Computed values

According to TPSS, ordered Hf0.5Ti0.5VN2 (Pmm2, orthorhombic) (+1.6% uniaxial strain parallel to [001]) has a theoretical band gap of 0.0 eV.
At the rev-vdW-DF2 level, Nb3MoN4 (P-6m2) shows a theoretical band gap of 0.0 eV.
According to HSE06, K3BiAs6Se12 (P-3) (+1% uniaxial strain along [1-100]) has a theoretical band gap of 2.1 eV.
According to HSE06, ordered Ba0.5Sr0.5NiZnGe2 (C222, orthorhombic) (under 12 GPa) has a theoretical band gap of 0.0 eV.
According to PBEsol+SOC, PrCoSi (P4/nmm, tetragonal) has a theoretical band gap of 0.0 eV.
At the HSE06+D3(BJ) level, Na2PdCl6 (R-3, rhombohedral) shows a theoretical band gap of 2.6 eV.
According to HISS, UAg2Si2 (I4/mmm, tetragonal) has a theoretical band gap of 0.0 eV.
According to HSE12, Cu4In3Bi (C2/m) has a theoretical band gap of 0.0 eV.
According to SOGGA11, Pd3Si4 (C2/m, monoclinic) (+1% equibiaxial strain in (100)) has a theoretical band gap of 0.0 eV.
At the PBEsol level, La4PTe2O (P2/m) shows a theoretical band gap of 0.0 eV.
At the HSE06 level, ordered LaP0.25Sb0.25As0.5 (Cmmm, orthorhombic) ((001)-plane biaxial strain: -2.25%, cell clamped out of plane) shows a theoretical band gap of 0.0 eV.
At the r²SCAN+SOC level, LiAgSnN2 (P-4m2) (on the lattice of LiAgPbN2) shows a theoretical band gap of 0.0 eV.
At the PBEsol level, LaPd3 (P6_3/mmc, hexagonal) shows a theoretical band gap of 0.0 eV. Measurements on LaPd3 (Pm-3m) find a band gap of 0 eV (a metal, no gap).
At the vdW-DF3-opt1 level, LaFBr2 (R3m, rhombohedral) shows a theoretical band gap of 3.8 eV.
At the HSE06 level, InCuSnS3 (Ama2, orthorhombic) shows a theoretical band gap of 1.5 eV.
At the HSE06 level, Ag6GeSO8 (I4_1/amd, tetragonal) shows a theoretical band gap of 0.8 eV.